## titanium carbide [#225], N interstitial migration, resting configuration: N substitutes for C and expels it, in N2 gas at 1 bar, ideal dilute solution without compound formation
RPBE + harmonic transition-state theory on rescaled r2SCAN geometries and vibrations results
remark: not checked against measurements; the lowest interstitial has a host atom off its site, which may take a high barrier to reach; in the undisturbed crystal it would dissolve less, bind to vacancies much more strongly and perhaps move faster
log₁₀ of the permeability Φ (atoms m⁻¹ s⁻¹) at 100 °C: -40.2
log₁₀ of the permeability Φ (atoms m⁻¹ s⁻¹) at 400 °C: -14.3
log₁₀ of the permeability Φ (atoms m⁻¹ s⁻¹) at 800 °C: -2.2

## a single W adatom on Cu(111) with Pb in a quarter of its top layer
r2SCAN+rVV10 results
remark: this method missed its lab check on metal adatoms; functionals disagree on its spin; the added element's arrangement is assumed; one such structure, met by chance
adsorption energy relative to the gas-phase atom after incorporation into or restructuring of the surface: -5.369 eV

## bare silicon (100) with p(2×2) dimer buckling, one impact of a neutral 75 eV Ar atom, 0° incidence, targeted 0.1 Å from the center of the widest gap between the uppermost atoms, passing 2.00 Å from Si at −1.4 Å and 0.10 Å from Si at −2.7 Å relative to the top, 0 K slab
r2SCAN molecular dynamics results
remark: one trajectory, not a mean
shortest distance reached between the projectile and any silicon atom: 1.27 Å
largest recoil energy imparted to any one silicon atom of the target: 61.00 eV

## h-BN [P63/mmc], Be on B's site next to C on N's site, at the measured lattice, charge +1, spin 1/2, about Cs symmetry
HSE06 results
total boron spin population: 0.01 electrons
total beryllium spin population: 0.02 electrons
total carbon spin population: -0.12 electrons
total nitrogen spin population: 1.09 electrons